According to r2SCAN+DMFT at 600 K with no U on the anions, Ca2V3O8 in C2/m has a solar-weighted absorptance of a 200 nm layer from dynamical mean-field theory of 41.3 %.